Crystal & Space group & Case & Functional & Remark & Result \\
\hline
CaSe2Y & R-3m, rhombohedral & - & BEEF-vdW & - & density of states within about 0.2 eV of the Fermi level 0.399 states/eV per atom; mean Fermi velocity 5.808 10⁵ m/s; Drude plasma energy (mean over directions) 4.165 eV; Drude plasma energy (in the basal plane) 4.523 eV; Drude plasma energy (along c) 3.335 eV; resistivity times mean free path, ρλ (mean over directions) 19.08 10⁻¹⁶ Ω m² \\
K2SSbScTe3 & Pm, monoclinic & uniaxially strained by +2.4% along [001] & r²SCAN & without LO-TO splitting & highest zone-center phonon 248 cm-1 \\
BiNbO6Pb2 & C2/m, monoclinic & - & rSCAN & - & calculated smallest direct gap 2.082 eV \\
O8Sr6Zr & Fm-3m, cubic & - & rigid-ion Morse (force field) & - & shear modulus (Hill average) 40.36 GPa; Young's modulus (Hill average) 101.7 GPa; elastic constant C11 139.9 GPa; elastic constant C12 36.23 GPa; elastic constant C44 34.10 GPa; Poisson's ratio (Hill average) 0.261 \\